DFT results

Formula	Space group	Functional	Mean Bader charge (Ag) [e]	Mean Bader charge (Sr) [e]	Mean Bader charge (Se) [e]	Mean Bader charge (F) [e]
AgFSeSr	P4/nmm	r2SCAN meta-GGA	0.24	1.63	-1.01	-0.87